We ran r2SCAN on r2SCAN+rVV10 geometries on a C atom (bonded to 2 H, C and S) of intact adsorbed EtSH on bare InP(110) surface (at a coverage of 0.68/nm²) and found that its Bader charge on C in the ground state is -0.08 e, its Bader charge on core-ionised C, counting the hole's positive charge is -1.09 e and its adsorbate Bader electron gain in the core-hole state (overstates charge transfer) is 0.23.

We ran transition-state theory with Eckart tunneling on ωB97M-V//ωB97X-D3(BJ) on the gas-phase addition of HCl to WO$_{2}$Cl$_{2}$ to form WO(OH)Cl$_{3}$ (remark: not checked against measurements; part of the path wasn't followed, so the barrier may be higher; may be far slower at low pressure) and found that its log₁₀ of the second-order rate constant (cm³ molecule⁻¹ s⁻¹) in the infinite-pressure limit at 100 °C is -18.8, its log₁₀ of the second-order rate constant (cm³ molecule⁻¹ s⁻¹) in the infinite-pressure limit at 200 °C is -17.7, its log₁₀ of the second-order rate constant (cm³ molecule⁻¹ s⁻¹) in the infinite-pressure limit at 300 °C is -17.0 and its log₁₀ of the second-order rate constant (cm³ molecule⁻¹ s⁻¹) in the infinite-pressure limit at 400 °C is -16.4.

We ran HSE on Cr on Al's site in α-Al2O3 in R-3c (charge 0, spin 3/2, about C3 symmetry, nucleus: Al with 6 O at 1.85 to 1.98 Å, 3.53 Å from the atom with the most spin, mean of 3 alike) (remark: the isotropic part lacks core polarization) and found that its a$_{iso}$(²⁷Al) is 2.25 MHz and its axial hyperfine coupling constant b of ²⁷Al with A∥ = a + 2b is 0.59 MHz.

We ran LAK on r2SCAN geometries on a Ga atom (bonded to 5 O; 2.46 Å from the defect) at interstitial H (charge -1; as a hydroxyl; nearest metals Zn at 2.4 Å, Ga at 2.5 Å, Ga at 2.7 Å, Zn at 2.9 Å and Zn at 2.9 Å) in a-InGaZnO$_{4}$ (remark: such values missed their lab check; a learned potential made the glass; it may ionize in a larger cell; metals trap two of the electrons, and in HSE06 such forms are almost never as stable as charge +1) and found that its ⁷¹Ga C_Q is -15.4 MHz.

We ran harmonic transition-state theory on optB88-vdW//rev-vdW-DF2 on scission of SiH$_{2}$I* into SiH$_{2}$* and I* on the (011) face of PtSi terminated by Si (axes b < a < c) (remark: the same calculation in rev-vdW-DF2 missed its lab check on barriers) and found that its log10 of the forward rate coefficient in s⁻¹ at 200 °C is 9.8, its log10 of the forward rate coefficient in s⁻¹ at 300 °C is 10.2, its log10 of the forward rate coefficient in s⁻¹ at 400 °C is 10.6 and its log10 of the reverse rate constant in s⁻¹ at 300 °C, per site at unit coverages is 7.8.

When an O atom (bonded to 2 Al at 1.74 to 2.12 Å and 1 Hf at 1.99 Å; 0.5 Å into the amorphous Al2O3 from the interface) in a stack of amorphous Al$_{2}$O$_{3}$ capped with amorphous HfO$_{2}$ is calculated with PBEsol ΔSCF on HSE06 geometries (remark: atoms' shifts narrowly missed their lab check; one small model of the interface; the band offset between the layers probably has the wrong sign), the O 1s binding energy shift relative to the average inside the amorphous HfO$_{2}$ is 0.83 eV, the O 1s binding energy shift without final-state screening, measured from the average line inside the amorphous HfO$_{2}$ is 0.28 eV and the O 1s final-state shift vs. the mean BE inside the a-HfO$_{2}$ layer is 0.55 eV.

When Be on Ga's site in β-Ga2O3 in C2/m (in its lowest form at each charge) is calculated with r²SCAN (remark: not checked against measurements), the (0/−) level relative to the valence band maximum is 0.40 eV, the pressure dependence of the (0/-1) level above E$_{V}$, d(E$_{T}$ − E$_{V}$)/dP is 0 meV/GPa and the pressure coefficient of E$_{C}$ − ε(0/-1) is 45 meV/GPa.

When atomic C adlayer on Ru(10-11) (lateral cell area: 0.93 nm²) is calculated with rev-vdW-DF2 (remark: the surface itself rearranges), the WF at 11.9 per nm² is 5.74 eV, the Δq$_{Bader}$ per adsorbate (mean, negative for electron gain) at 11.9 nm⁻² is -0.63 e, the WF at 13.0 per nm² is 5.55 eV, the Δq$_{Bader}$ per adsorbate (mean, negative for electron gain) at 13.0 nm⁻² is -0.64 e, the WF at 15.1 per nm² is 5.78 eV and the Δq$_{Bader}$ per adsorbate (mean, negative for electron gain) at 15.1 nm⁻² is -0.64 e.

When gaseous BeI⁺ (singlet, cation of: beryllium monoiodide) is calculated with ωB97X-D3(BJ), the zero point energy (ZPE) is 0.047 eV and the harmonic frequency ω$_{e}$ is 759 cm-1.

We ran RPBE//rev-vdW-DF2 on cyclo-C(CHCH$_{3}$)CHCHCHCH_ads at the Rh(111) surface (remark: the same calculation in rev-vdW-DF2 missed its lab check on binding energies) and found that its ΔG$_{ads}$ (harmonic approximation, 200 °C, 10 Pa) is -0.18 eV, its ΔG$_{ads}$ (harmonic approximation, 300 °C, 10 Pa) is 0.13 eV and its ΔG$_{ads}$ (harmonic approximation, 400 °C, 10 Pa) is 0.43 eV.

We ran r2SCAN+rVV10 with HSE06 band edges on Cl on Se's site in alpha-GeSe in Pnma (in the growth that favours it most, with chemical potentials relative to the elements of -1.44 eV for Cl and -0.45 eV for Se) (remark: not checked against measurements) and found that its defect formation energy ΔH$_{D}$,q (q = +1, E$_{F}$ = E$_{V}$) is 0.17 eV, its defect formation energy ΔH$_{D}$,q (q = -1, E$_{F}$ = E$_{V}$) is 2.59 eV and its energy of defect formation with the Fermi level at the gap centre is 0.85 eV.

We ran HSE06-D3(BJ)//r2SCAN+rVV10 on the reaction H2O(g) + H* → OH* + H2(g) (exchange with a surface group; the molecule's H atom bonds to the surface group's H atom, and the rest of the molecule stays on the surface) at a surface Ga atom on GaN(0001) with adsorbed H (three out of four top-layer atoms carry H, 1.05 nm² simulation cell) (remark: not checked against measurements; a higher saddle may lie on the way; the saddle covers only part of the step) and found that its E$_{a}$ (relative to the adsorbed state) is 1.04 eV, its E$_{TS}$ relative to separated reactants is -0.30 eV and its barrier for the back reaction of the adsorbed products is 0.23 eV.